DFT results

At the r²SCAN level, Ba2Bi2O2S3 [C2/m] shows a S-site bond distance averaged over the first neighbor shell of 3.098 Å.

At the r²SCAN level, Mg3Zn3GeS8 [C2/m] shows a S-site bond distance averaged over the first neighbor shell of 2.541 Å.